Computed values

Within HSE06, rhombohedral ordered AlP<sub>0.8</sub>Sb<sub>0.2</sub> (R3m) (ε_[0001] = -0.75%, uniaxial) is found to have a ⟨ε<sub>⊥</sub>⟩ of 0.155 %. Within PBEsol, tetragonal Pd<sub>5</sub>VTe (P4/mmm) (ε_[001] = -1.5%, uniaxial) is found to have a ⟨ε<sub>⊥</sub>⟩ of 0.614 %. tetragonal Al<sub>2</sub>Ga<sub>5</sub>Sb<sub>7</sub> (I-4m2) (ε_[001] = -2.4%, uniaxial) was studied in HSE06, where its ⟨ε<sub>⊥</sub>⟩ equals 0.769 %. tetragonal CoRb<sub>2</sub>F<sub>4</sub> (I4/mmm) (ε_[110] = +2%, uniaxial) was studied in r2SCAN, where its ⟨ε<sub>⊥</sub>⟩ equals -0.502 %. trigonal VSiC<sub>2</sub> (P3m1) (ε_[11-20] = -1%, uniaxial) was studied in r2SCAN, where its ⟨ε<sub>⊥</sub>⟩ equals 0.241 %. Within HSE06, trigonal magnesium fluorotitanate (MgTiF<sub>6</sub>) (P-31c) (ε_[0001] = -3%, uniaxial) is found to have a ⟨ε<sub>⊥</sub>⟩ of 0.595 %. Within PBEsol, hexagonal GaFeU (P-62m) (ε_[0001] = +2.4%, uniaxial) is found to have a ⟨ε<sub>⊥</sub>⟩ of -0.958 %. CuAu-ordered copper indium disulfide (P-4m2) (ε_[110] = +1%, uniaxial) was studied in HSE06, where its ⟨ε<sub>⊥</sub>⟩ equals -0.443 %. Within HSE06+D3, trigonal Li<sub>2</sub>TeCl<sub>6</sub> (P-31m) (ε_[1-100] = +4.5%, uniaxial) is found to have a ⟨ε<sub>⊥</sub>⟩ of -0.958 %. tetragonal GaZnCo<sub>2</sub>Pt<sub>2</sub>Hf<sub>2</sub> (P-4m2) (ε_[110] = +1.5%, uniaxial) was studied in PBEsol, where its ⟨ε<sub>⊥</sub>⟩ equals -0.901 %. tetragonal CaTiO3 (I4/mcm) (-0.75% uniaxial strain along [110]) was studied in HSE06, where its ⟨ε<sub>⊥</sub>⟩ equals 0.149 %. trigonal ZnHg<sub>5</sub>S<sub>2</sub>Te<sub>4</sub> (P3m1) (ε_[1-100] = -1%, uniaxial) was studied in r2SCAN, where its ⟨ε<sub>⊥</sub>⟩ equals 0.356 %. Within PBEsol, CoPt2Cu2 (P-3m1) (+2.4% uniaxial strain along [0001]) is found to have a ⟨ε<sub>⊥</sub>⟩ of -0.559 %. Within r2SCAN, Ti2AlN (P63/mmc) (-0.8% uniaxial strain along [0001]) is found to have a ⟨ε<sub>⊥</sub>⟩ of 0.182 %. famatinite-type In<sub>0.75</sub>Ga<sub>0.25</sub>As (ε_[001] = -3%, uniaxial) was studied in r2SCAN, where its ⟨ε<sub>⊥</sub>⟩ equals 1.071 %. rhombohedral ordered Ga<sub>0.2</sub>In<sub>0.8</sub>As<sub>0.2</sub>Sb<sub>0.8</sub> (R3m) (ε_[0001] = +0.5%, uniaxial) was studied in r2SCAN, where its ⟨ε<sub>⊥</sub>⟩ equals -0.118 %.